Formula; Space group; System; Functional; Result
tetragonal Nb2Pd; I4/mcm; (101) face, 7.9 Å thin film; r²SCAN; surface energy 2.2 J/m²
tetragonal HfNbN; P4/nmm; -; HSE06; calculated electronic band gap 0.0 eV